DFT results

gas-phase dissociative electron attachment e⁻ + SnCl2(OiPr) → SnCl2 + OiPr⁻ by PBE0-D3(BJ)//ωB97X-D3(BJ) (remark: not checked against measurements) → thermochemical threshold energy at 0 K -0.28 eV
4H-carborundum, S at the C position, on the hexagonal site of C, net spin 1 μB at charge +1 and 0 μB at charge 0 by DD-r2SCAN → transition level above valence band (+1/0) 2.96 eV, transition level below conduction band (+1/0) 0.55 eV [lab value: SiC (4H, P63mc): defect level below the conduction band = 275 meV, or 0.275 eV (for S, donor, shallower level, assigned to hexagonal site, Hall effect), defect level below the conduction band = 410 meV (for S, donor, deeper level, assigned to cubic site, Hall effect)]
MgO (Fm-3m), coherent twin boundary through the anions on (111), repeated every 29 Å by TASK on r2SCAN geometries (remark: not checked against measurements) → theoretical band gap without the fault 7.398 eV
all-amorphous Al2O3-on-InGaZnO4 stack, Zn atom (bonded to 5 O at 1.97 to 2.28 Å; 6.8 Å into the amorphous InGaZnO4 from the interface) in a stack by PBEsol ΔSCF on HSE06 geometries (remark: atoms' shifts narrowly missed their lab check; one small model of the interface) → core-level Zn 2p binding-energy shift (relative to the mean line inside the amorphous InGaZnO4) -0.39 eV, initial-state part of the Zn 2p shift (relative to the mean line inside the amorphous InGaZnO4) -0.41 eV, final-state (screening) part of the Zn 2p shift (relative to the mean line inside the amorphous InGaZnO4) 0.02 eV
S substituting for Al at the Σ11 (113)[1-10] symmetric tilt grain boundary in L12 Al3Sc, 1.81 solute atoms per nm² by r²SCAN → shortest S-Sc distance 2.47 Å, shortest S-Al distance 2.58 Å, Bader charge of the S solute -1.55 e, expansion normal to the boundary, relative to the clean one 0.04 Å
amorphous InGaZnO4 generated with a cooling rate of 270 K/ps, O atom (neighbours Zn at 1.91 Å (which has 4 O), Zn at 1.95 Å (3 O), Zn at 2.05 Å (4 O), In at 2.23 Å (5 O); 2.68 Å from the defect) at an O vacancy (charge 0; the missing O was bonded to 2 In, 1 Ga and 1 Zn; nearest metals Ga at 1.6 Å, In at 1.9 Å, Zn at 2.0 Å, In at 2.3 Å and In at 3.6 Å), 1 eV broadening, energy scale calibrated to ZnO's measured peak by r2SCAN with half a core hole (remark: such values missed their lab check; a learned potential made the glass) → onset of the O K-edge absorption (where the cross-section reaches 0.25 Mb) 531.89 eV, centroid of the O K-edge absorption (over 528 to 548 eV) 538.52 eV, peak energy of the O K-edge absorption (1st of 2 peaks) 535.4 eV, peak energy of the O K-edge absorption (2nd of 2 peaks) 546.1 eV
the reaction cyclo[C(CH2CH3)CH2CH2CH2CH]* → cyclo[C(CH2CH3)CH2CH2CHCH]* + H* on Al/Ni-terminated NiAl(110) by RPBE//rev-vdW-DF2 → energy of the transition state relative to the gas-phase reactant 1.63 eV
gaseous Ru(CO)2(CNMe), name: dicarbonyl(methyl isocyanide)ruthenium by PBE0-D3(BJ)//ωB97X-D3(BJ) → electronic energy of the triplet relative to the singlet 0.33 eV
In-Ga-Zn oxide (amorphous, 1:3:6 metal atomic ratio), Zn atom (bonded to 4 O; 3.34 Å from the defect) at an O vacancy holding one H (charge +1; as H on metal; the missing O was bonded to 1 In, 2 Ga and 1 Zn; nearest metals Ga at 1.8 Å, Zn at 1.9 Å, In at 2.6 Å, Ga at 2.9 Å and Ga at 3.3 Å) by r²SCAN (remark: such values missed their lab check; a learned potential made the glass; includes a lasting rearrangement of the glass) → quadrupole coupling C_Q of ⁶⁷Zn 35.3 MHz, field-gradient asymmetry η 0.30
bond scission of adsorbed POF3 that gives PF2O* and F* on rhodium (211) by harmonic transition-state theory on rev-vdW-DF2 (remark: this method missed its lab check on barriers) → log10 of the forward rate constant in s⁻¹ (200 °C) 10.8, log10 of the forward rate constant in s⁻¹ (300 °C) 11.1, log10 of the forward rate constant in s⁻¹ (400 °C) 11.4, log10 of the backward rate constant in s⁻¹ (300 °C, per site at unit coverages) 1.8, log10 of the reaction probability per collision from the gas (300 °C) 0.0
a single Cr adatom on bare TiN(100) by rev-vdW-DF2 (remark: the same calculation in r2SCAN+rVV10 missed its lab check on metal adatoms; the program warned about an electronic state) → adsorption energy from the free atom (negative if bound) -1.581 eV
In-Ga-Zn oxide (amorphous, 1:3:2 metal atomic ratio), Ga atom (bonded to 4 O at 1.80 to 1.88 Å) (the higher in coupling of 2 such), defect-free, quenched sample 5 by LAK on r2SCAN geometries (remark: such values missed their lab check; a learned potential made the glass) → quadrupole coupling C_Q of ⁷¹Ga 17.3 MHz
bare RuAl(110), surface Ru atom (bonded to 6 Al and 4 Ru, and to 2 F of the adsorbate; 0.1 Å above the adsorbate-free surface's top heavy atom) beside reacted CF3 (split into CF (on Ru) and 2 × F (on Al and Ru)), coverage 1.00 per nm² by PBEsol ΔSCF on r2SCAN+rVV10 geometries (remark: its lab check passed, but had no case like this; other products may be lower) → core-level Ru 3d5/2 binding-energy shift (relative to the substrate's own line) -0.09 eV
sandwich of m-phase HfO2(010) between molybdenum (110) slabs (oxygen content raised by 5.6 atoms per nm²), O atom (bonded to 2 Hf at 2.23 to 2.28 Å and 3 Mo at 2.27 to 2.47 Å; 1.6 Å into the monoclinic HfO2(010) from the electrode's outer plane) in a stack by r2SCAN ΔSCF (remark: atoms' shifts narrowly missed their lab check; one small model of the interface; the oxide's binding energies are probably too high) → core-level O 1s binding energy (from the Fermi level, calibrated to one measured line) 530.81 eV
hydroxylated ZrO2(-111) in the monoclinic phase, with 4.5 bridging OH/nm², H2O adsorbed on a full inhibitor layer of 3-hexyne (bound by hexyne + H* → C6H11*; 3.0 per nm²), 1.33 nm² cell by transition-state theory on r2SCAN+rVV10 (remark: this method missed its lab check on layers' densities and losses) → Arrhenius activation energy of molecular desorption (250 °C) 1.15 eV, log10 of the prefactor of molecular desorption in s⁻¹ (250 °C) 16.9, log10 of the rate constant of molecular desorption in s⁻¹ (150 °C) 3.1, log10 of the rate constant of molecular desorption in s⁻¹ (250 °C) 5.8, log10 of the rate constant of molecular desorption in s⁻¹ (350 °C) 7.6, log10 of the rate constant of molecular desorption in s⁻¹ (450 °C) 8.8
amorphous Ga-Zn mixed oxide with a molar Ga-to-Zn ratio of 2:1, O atom (bonded to 2 Ga and 1 Zn; 3.53 Å from the defect) at interstitial H (charge -1; as H on metal; nearest metals Ga at 1.6 Å, Ga at 2.1 Å, Ga at 2.9 Å, Zn at 3.1 Å and Zn at 3.2 Å) by r²SCAN (remark: not checked against measurements; a learned potential made the glass; usually not the lowest form at this charge; includes a lasting rearrangement of the glass; without the cell's charged background, about 0.2 eV higher per unit of positive charge; with the core hole its sign may differ) → initial-state O 1s binding-energy shift (relative to its element's mean in the defect-free film) -0.41 eV, initial-state O 1s binding-energy shift (relative to the same atom without the defect) 0.09 eV